Calculated properties

HSE06 hybrid DFT gives a substitutional palladium impurity at the cobalt site (Pd$_\text{Co}$) (site 2 of 2) in RhCo$_2$Ni$_3$Al$_6$ (Amm2, #38) (1 in 4) a D(E) averaged from about 0.4 eV below to about 0.4 eV above E$_F$ of 0.224 states/eV per atom, a spin polarization around the Fermi energy of 7.14 % and a highest spin magnetic moment among all atomic sites of 1.518 μ_B.